Calculated properties

According to DFT-LDA, wurtzite GaN with 8.33% Sc on the cation sublattice ((0001) layer biaxially strained by -3%, one Ga44Sc4N48 quasirandom cell, no configurational averaging) (remark: not checked against measurements) has an electromechanical coupling kt² of 0.7 %. According to DFT (PBEsol), wurtzite ZnO ((0001) film at +3% biaxial strain) (remark: not checked against measurements) has an electromechanical coupling kt² of 15.1 %. At the DFT-LDA level, wurtzite-type Ga0.75Sc0.25N containing O at 6.25% of anion sites and charge-balancing cation vacancies at 2.08% of cation sites (relaxed lattice parameters and positions (zero stress), one Ga35Sc12N45O3 SQS, no configurational averaging) (remark: not checked against measurements) shows an electromechanical coupling kt² of 8.1 %. At the r2SCAN+rVV10 level, wurtzite AlN with 4.17% Fe on the cation sublattice (relaxed lattice parameters and positions (zero stress), one Al46Fe2N48 SQS, no configurational averaging) (remark: this method missed its lab check) shows an electromechanical coupling kt² of 6.4 %.